DFT results

gallium monophosphide (GaP) (space group F4̄3m), Si on Ga's site at the intrinsic stacking fault on (111), charge state +1, relative to its bulk site on the lower-energy side of the polar fault | PBEsol on rescaled r2SCAN geometries (VASP) (remark: not checked against measurements; uncertain by about 0.005 eV from the potential step across the fault) | site energy at 0.4 Å from the fault center toward the cation face (hexagonal stacking) 0.000 eV | relative defect energy ΔE at a hexagonal (h) site 2.8 Å from the fault mid-plane towards the anion-polar face 0.015 eV | segregation energy in a cubic-stacked layer 3.6 Å from the fault centre towards the cation face -0.011 eV
carborundum (SiC) (space group P6₃mc), Se on Si's site at the double Shockley stacking fault (6,2) on (0001), 4H, Zhdanov notation read toward the Si face, charge state 0, relative to the same defect on the bulk cubic site | PBEsol on rescaled r2SCAN geometries (VASP) (remark: not checked against measurements; a lower structure may be missing) | site energy at 0.9 Å from the fault center toward the anion face (cubic stacking) 0.053 eV | segregation energy in a cubic-stacked layer 1.6 Å from the fault centre towards the cation face 0.069 eV